First-principles data

According to r2SCAN meta-GGA, Al1 Sc12 Se16 (#10) has a shear modulus of elasticity of 43 GPa and an E of 104 GPa.

At the r2SCAN meta-GGA level, LiCoV4O8 (R3m) shows a shear modulus of elasticity of 64 GPa and an E of 172 GPa.

At the r2SCAN meta-GGA level, Mg1 O6 Pd1 Te1 (#150) shows a shear modulus of elasticity of 99 GPa and an E of 249 GPa.

According to DFT (PBEsol), Sr4ThB10C10 (P4/m) has a shear modulus of elasticity of 108 GPa and an E of 262 GPa.

According to r2SCAN meta-GGA, Ba4 Nb2 O9 (#176) has a shear modulus of elasticity of 33 GPa and an E of 88 GPa.

At the r²SCAN+rVV10 level, Ga1 I1 Se1 (#29) shows a shear modulus of elasticity of 11 GPa and an E of 27 GPa.

At the r²SCAN+rVV10 level, Ni2 Pd3 Se5 Te5 (#8) shows a shear modulus of elasticity of 24 GPa and an E of 63 GPa.

At the r2SCAN meta-GGA level, orthorhombic NiSi (#62) shows a shear modulus of elasticity of 93 GPa and an E of 239 GPa. Experimentally, NiSi (Pnma) has a Young's modulus of 132 GPa (average in polycrystalline thin film).